monolayer MoSe2 on NbSe2 / r2SCAN+rVV10 with HSE06 band edges (remark: this method failed a lab check: a barrier's change between two contacts, against spectra) / electron barrier: 1.64 eV / hole barrier: 0.160 eV
InP(001)–Ir interface / r2SCAN with HSE06 band edges (remark: this method failed a lab check: a barrier's change between two contacts on one III–V crystal; this method failed a lab check: a barrier's change between two nitrides or other such compounds on Si or Ge) / electron barrier: 0.591 eV / hole barrier: 0.745 eV
I41/amd Sn(110)/Pnma Ni2Si(100) interface, coincidence cell 4 / r2SCAN+rVV10 / work of separation: 2.70 J/m² / shortest distance across: 2.50 Å / contact potential: -0.0168 eV
P41212 SiO2(101)/P21 Te2O5(10-1) interface / r2SCAN+rVV10 / work of separation: 2.16 J/m² / shortest distance across: 1.60 Å / interface dipole: 0.817 eV
AlCu2BSe4 (space group I-4, #82) / r2SCAN / bulk modulus: 83 GPa
Pm-3m FeCo(110)/P21/m TiS3(001) interface / r2SCAN+rVV10 (remark: this method failed a lab check: work of separation) / work of separation: 2.08 J/m²
HfCs2Te3O12 (space group R-3m, #166) / r2SCAN / volume: 15.3 Å³/atom
C2/m Sc2Si2O7(010) on a Fd-3m Si(111) substrate, coincidence cell 3 / r2SCAN+rVV10 with HSE06 band edges / valence offset (film less substrate): -4.20 eV / conduction offset (film less substrate): 1.08 eV